Simulation summary

Crystal & System & Theory & Remark & Result \\
\hline
BCl3 adsorbed on α-cristobalite SiO2(101) with 4.9 F per nm² & not dissociated, surface concentration 0.61E14 cm-2 & r²SCAN+rVV10 & not checked against measurements & adsorption energy, negative when adsorption is favourable -0.35 eV \\
atomic F adsorbed on Ge(111), with one H on each top Ge atom & coverage 0.80 per nm² & RPBE-D3//r²SCAN+rVV10 & not checked against measurements; a self-trapped state could be lower; the gap nearly closes, so it's sensitive to the cell and method; at best metastable, as a reacted form is lower in r2SCAN+rVV10 & adsorption energy, negative when adsorption is favourable -2.90 eV; E_ads (vs. ½ F2) -1.92 eV \\
HI on Si-terminated tetragonal MoSi2(112) in the presence of preadsorbed oxygen (14.5 × 10¹⁴ atoms/cm²) & cell cross-section 1.24 nm^2 & RPBE//rev-vdW-DF2 & the same calculation in rev-vdW-DF2 missed its lab check on clean surfaces; the surface itself rearranges; the layer has a lower arrangement that the search missed; may include a further rebuilding of the surface & surface binding energy of the adsorbate, Eb (negative if bound) -0.18 eV \\
clean amorphous InGaZnO4 with adsorbed CH4 & not dissociated, surface concentration 0.86E14 cm-2 & r²SCAN+rVV10 & not checked against measurements; one small patch, and a learned potential made the glass & adsorption energy, negative when adsorption is favourable -0.41 eV \\
ZnEt2 adsorbed on hydroxylated α-Al2O3(0001), with 15.3 bridging OH per nm² & coverage 0.73 per nm², intact & RPBE-D3//r²SCAN+rVV10 & not checked against measurements & adsorption energy, negative when adsorption is favourable -0.87 eV \\
CH2F2 adsorbate on Si(111) with a complete Si–H termination layer & not dissociated, surface concentration 0.87E14 cm-2 & rev-vdW-DF2//r²SCAN+rVV10 & not checked against measurements & adsorption energy, negative when adsorption is favourable -0.13 eV \\
adsorbed N2O on a bare monoclinic ZrO2 (-111) surface & not dissociated, surface concentration 0.75E14 cm-2 & HSE06-D3//r²SCAN+rVV10 & - & adsorption energy, negative when adsorption is favourable -0.51 eV \\
Pt(MeCp)Me3 adsorbed on Ru(0001), with a full layer of H in fcc hollows & not dissociated, surface concentration 0.99E14 cm-2 & vdW-DF2 & not checked against measurements & adsorption energy, negative when adsorption is favourable -0.55 eV \\